Simulation summary

HSE predicts that a V_Si defect in the near-interface region of SiO₂-on-Si₀.₇₅Ge₀.₂₅(110) with Si₀.₇₅Ge₀.₂₅ pseudomorphically strained to Si (depth in Si₀.₇₅Ge₀.₂₅ = 0.8 Å relative to interface 1, first-shell neighbours 1×O, 3×Si) (remark: one site in one model; includes a wider rearrangement of the stack; a charge may be bound only by the small cell; this method missed its lab check; includes rebonding) has a position of the vertical -1 → 0 level above the top of the valence band of Si₀.₇₅Ge₀.₂₅ of 0.12 eV, a relaxation energy after the vertical transition from charge -1 to 0 of 0.44 eV and a ΔQ = (Σ m_i ΔR_i²)^½ between charge states 0 and -1 of 12.0 amu^½ Å.